Simulation summary

non-defective Si-O bond near the interface of a HfO₂/SiO₂ bilayer on Si(110), 1.0 Å into the amorphous SiO2 from interface 1, the upper (110) face of Si against SiO2, total charge 0, reaction: among the atoms of Si-O + H2O, a step that breaks O-H and forms O-H, O-Hf and Si-O
functional: r²SCAN
remark: one path at one site in one model; may include a change elsewhere in the stack; not checked against measurements
energy of the initial state relative to the neutral site alone and H2O in the gas: 0.20 eV
energy of the final state relative to the neutral site alone and H2O in the gas: 0.54 eV

regular Si-O bond near the interface of HfO₂ on Si(001), 0.4 Å into the Si from interface 1, the upper (001) face of Si against HfO2, total charge 0, reaction: Si-O + H2O → Si-OH + H-O
functional: HSE06
remark: one path at one site in one model; the bonds that change differ from those named; not checked against measurements
energy of the initial state relative to the neutral site alone and H2O in the gas: 0.24 eV
energy of the transition state relative to the neutral site alone and H2O in the gas: 1.66 eV
energy of the final state relative to the neutral site alone and H2O in the gas: 0.80 eV

an O vacancy near the interface of amorphous Al2O3 on amorphous SiO2, 0.9 Å into the amorphous SiO2 from interface 1, total charge 0, reaction: Si-Si + H2O → Si-OH + H-Si
functional: HISS
remark: one path at one site in one model; an end point may not be fully relaxed; not checked against measurements
energy of the initial state relative to the neutral site alone and H2O in the gas: -0.16 eV

an O vacancy near the interface of nitrided SiO2 on the polar faces of 4H-SiC, 0.6 Å into the amorphous SiO2 from interface 2, the C face, (000-1), of 4H-SiC against nitrided SiO2, total charge 0, reaction: Si-C + H2O → Si-OH + H-C
functional: r²SCAN
remark: one path at one site in one model; an end point may not be fully relaxed; may include a change elsewhere in the stack; the path dips below its start; not checked against measurements
energy of the initial state relative to the neutral site alone and H2O in the gas: 0.43 eV